- gas-phase dissociative electron attachment e⁻ + SiH2F(NsBu2) → SiH2(NsBu2)⁻ + F: B2GP-PLYP-D3(BJ)//ωB97X-D3(BJ) (remark: not checked against measurements) thermochemical threshold at 0 K 5.58 eV
- isolated neutral Nb–Bi atom pair, zero of energy at infinitely separated atoms, lowest electronic state obtained: scalar-relativistic LDA (remark: not checked against measurements) interaction energy at a separation of 0.9 Å 464.4 eV, interaction energy at a separation of 1 Å 295.4 eV